Calculated properties

monoclinic Al6PAs5 (space group Cm, no. 8) by DFT (r2SCAN) -> formation energy per atom -0.6 eV atom⁻¹
tetragonal CaLa4HgSe8 (space group I-4, no. 82) by PBE+D3(BJ) -> formation energy per atom -1.9 eV atom⁻¹